Calculated properties

PBEsol+DMFT predicts that tetragonal Mg2MnAu9 (P4/mmm, #123) has a maximum dynamically screened moment of a d shell in the paramagnetic state of 3.970 μB and a max. d-shell μ_inst of 4.033 μB.